HSE06 on r2SCAN geometries run on dimerized Si0.5Ge0.5(100) (2×1) precovered with one H per dimer atom and loaded with an additional 0.8 HCl per nm², recoil ejection of GeH2 from the surface, kick along the outward normal to the group GeH2 as a whole, which has 1 Ge-Si and 1 Ge-Ge bonds to the surface and whose Ge lies 1.76 Å below the highest atom, 1.22 nm² cell at 0 K (remark: not checked against measurements) finished: frozen-atom removal energy (to take neutral GeH2 far away with every atom frozen) = 4.34 eV
harmonic transition-state theory on RPBE//rev-vdW-DF2 run on reaction Me-amd* → CH3CNCH3* + CH3N* on Al-terminated RuAl(100), Me-amd: N,N'-dimethylacetamidinate finished: log10 of the forward rate constant in s⁻¹ (200 °C) = -1.6, log10 of the forward rate constant in s⁻¹ (300 °C) = 0.9, log10 of the forward rate constant in s⁻¹ (400 °C) = 2.6, log10 of the backward rate constant in s⁻¹ (300 °C, per site at unit coverages) = 6.4
optB88-vdW//rev-vdW-DF2 run on CH3O* → HCHO* + H* on W(110) (remark: the same calculation in rev-vdW-DF2 missed its lab check) finished: activation barrier from the adsorbed reactant = 0.93 eV
rev-vdW-DF2 run on C(CH2CH3)(O)CCHCHCH ring adsorbed on Ru(10-15) (remark: this method missed its lab check) finished: formation energy (against CH4(g), H2O(g) and H2(g)) = 5.44 eV
r2SCAN+rVV10 run on freestanding (110)-oriented tetragonal ZrO2 (P42/nmc) thin film with a thickness of 3 cation layers, clean slab, indexed to a 3.6 × 3.6 × 5.2 Å bulk cell (remark: not checked against measurements; the film left that phase as it relaxed, and what it became depends on the search) finished: effective coordination number in cation layer 1 (counted from the surface, mean of both faces) = 4.7, effective coordination number in cation layer 2 (counted from the surface, mean of both faces) = 5.4
HSE06 run on TiGeSb (P4/nmm), r2SCAN-relaxed structure finished: mean Fermi velocity = 6.72 ×10⁵ m/s
HSE06 on r2SCAN+rVV10 geometries run on perovskite SrTiO3 with 1 Ta for Ti and 1 N for O in 4 formula units, lowest arrangement found, stress-free, space group P4 (remark: not checked against measurements) finished: calculated band gap = 2.99 eV
optB88-vdW//rev-vdW-DF2 run on *SiH4 + *F → *SiH3 + *HF on MoSi2(10-11) (hexagonal, Si-terminated) (remark: the same calculation in rev-vdW-DF2 missed its lab check) finished: activation barrier from the separately adsorbed reactants = 1.82 eV
r2SCAN+rVV10 run on Cl-terminated Si(100)-(2×1), one Cl per dimer atom, etch step (*Ge)(*Si)(*SiCl)SiCl + Cl2(g) → (*Ge)(*Si)SiCl2 + *SiCl2 (Cl2 breaking the Si-Si dimer bond; Ge in place of one of the site's Si neighbours), surface unit cell of 1.18 nm² finished: length of the new Si-Cl bond in the product (shorter of two) = 2.11 Å, length of the new Si-Cl bond in the product (longer of two) = 2.12 Å
r2SCAN run on a-InGaZnO4, H atom (of a hydroxyl; nearest O at 0.986 and 1.73 Å; its O has Ga at 2.01 Å (which has 5 O), In at 2.18 Å (4 O)) at interstitial H (charge -1; as a hydroxyl; nearest metals Zn at 2.3 Å, Ga at 2.3 Å, In at 2.6 Å, Ga at 2.7 Å and Ga at 3.2 Å) (remark: such values missed their lab check, which had only other elements; a learned potential made the glass; it may ionize in a larger cell; metals trap two of the electrons, and in HSE06 such forms are almost never as stable as charge +1; includes a lasting rearrangement of the glass) finished: quadrupole coupling C_Q of ²H = 0.226 MHz, field-gradient asymmetry η = 0.07
a collision-limit estimate on PBE0-D3(BJ) run on gas-phase reaction CuCp(PMe3) → CuCp + PMe3 (remark: not checked against measurements) finished: log10 of an upper bound on the high-pressure rate constant in s⁻¹ (200 °C) = -5.8, log10 of an upper bound on the high-pressure rate constant in s⁻¹ (300 °C) = -1.5, log10 of an upper bound on the high-pressure rate constant in s⁻¹ (400 °C) = 1.5
r2SCAN run on an O vacancy near the interface of amorphous Al2O3 on amorphous InGaZnO4, 1.2 Å into the amorphous Al2O3 from interface 1 (remark: one site in one model; shallow levels aren't counted; includes a wider rearrangement of the stack; a lower structure may be missing) finished: stable charge across the gap of amorphous InGaZnO4 = 2 e
PBEsol run on ScNi (Pm-3m) (remark: not checked against measurements) finished: product ρλ of resistivity and mean free path (constant mean free path) = 7.12 ×10⁻¹⁶ Ω m²
ωB97M-V/SMD//B3LYP-D4 with no outer waters and a literature proton hydration energy run on the aqueous equilibrium [Co(C2H7O7P2)(H2O)4]⁺ ⇌ [Co(C2H6O7P2)(H2O)4] + H⁺, ligand, in any protonation state: 1-hydroxyethane-1,1-diphosphonate (remark: this method missed its lab check; the method's mean absolute error on like measurements is 4.1 log units) finished: pKa at 25 °C = -3.4, standard Gibbs energy of reaction at 25 °C = -19.4 kJ/mol
HSE06-D3(BJ) on r2SCAN+rVV10 geometries run on an antiparallel bilayer of HfS2 on ZrS2 in AbC BaC stacking, sites lettered from the bottom, anions in capitals, strained to a common lattice (remark: not checked against measurements) finished: electrostatic potential step (vacuum above minus below) = -11.5 mV
optB86b-vdW on r2SCAN geometries run on nickel monoaluminide (NiAl) (Pm-3m), Rh diffusion by exchange with a vacancy, Ni-site substitutional–vacancy pair, vacancy also on the Ni site (remark: not checked against measurements) finished: solute-vacancy binding energy (positive if they attract) = 0.03 eV
PBE0-D3(BJ)//ωB97X-D3(BJ) run on gaseous VS2, name: vanadium disulfide (remark: not checked against measurements) finished: adiabatic ionization energy (the cation is rearranged) = 7.37 eV, vertical electron affinity = 2.39 eV, adiabatic electron affinity = 2.69 eV
ωB97M-V//r2SCAN+rVV10 run on fluorinated monoclinic HfO2(-111), with 18.3 F per nm², ligand transfer F* + SiCl2(CH3)2 → Cl* + SiFCl(CH3)2, which hands Cl to a top Hf atom (originally bonded to 5 F and 3 O), 1.31 nm² cell (remark: r2SCAN+rVV10 missed its lab check on barriers; a lower path may exist; the starting site has a lower form; the surface is metastable, as it has a lower form) finished: activation barrier (from the adsorbed state) = 1.33 eV, transition-state energy (relative to the separated reactants) = 0.73 eV, reverse barrier (from an intermediate) = 0.63 eV
r2SCAN+rVV10//rev-vdW-DF2 run on Al(CH3)2Cp adsorbed on Al-terminated Al3Ta(110) (remark: the same calculation in rev-vdW-DF2 missed its lab check on binding energies; some starts fell apart, so it may be short-lived) finished: harmonic free energy of adsorption at 10 Pa (200 °C) = -0.17 eV, harmonic free energy of adsorption at 10 Pa (300 °C) = 0.13 eV, harmonic free energy of adsorption at 10 Pa (400 °C) = 0.44 eV
r2SCAN run on amorphous In-Ga-Zn-O (In:Ga:Zn = 3:1:2), Zn atom (bonded to 5 O; to 4 O without the defect; 2.40 Å from the defect) at interstitial H (charge +1; as a hydroxyl; nearest metals Zn at 2.4 Å, In at 2.5 Å, In at 2.7 Å, Ga at 3.0 Å and In at 3.0 Å) (remark: not checked against measurements; a learned potential made the glass; without the cell's charged background, about 0.2 eV higher per unit of positive charge; with the core hole its sign may differ) finished: initial-state Zn 1s binding-energy shift (relative to its element's mean in the defect-free film) = -0.20 eV, initial-state Zn 1s binding-energy shift (relative to the same atom without the defect) = 0.13 eV
LDA run on halite-type Al0.83Sc0.17N with yttrium replacing 2.08% of the host cations, fully relaxed, single Al39Sc8YN48 SQS (remark: the same calculation in HSE06 missed its lab check) finished: calculated band gap (counting any defect levels) = 1.69 eV
RPBE//rev-vdW-DF2 run on the reaction CH3NC(CH3)NCH2* → CH3NC(CH3)NCH* + H* on Rh(111) (remark: not checked against measurements) finished: reaction energy (each species adsorbed separately) = 0.04 eV
RPBE + dilute-defect thermodynamics run on Al6Re (Cmcm), point defect Al_{Re} (remark: not checked against measurements) finished: effective formation energy at low temperature (stoichiometric crystal) = 1.17 eV
r2SCAN + T-matrix and Boltzmann transport run on alpha-gallium oxide (R-3c), point defect N_{O}, charge state -1, free-carrier scattering neglected, defect concentration 1 × 10²⁰ cm⁻³, directionally averaged (remark: this method missed its lab check on dopants that give free carriers; the defect's scattering is probably a little low) finished: reduction of the lattice thermal conductivity at 300 K = 2.3 %, added thermal resistivity at 300 K = 1.4 m K/kW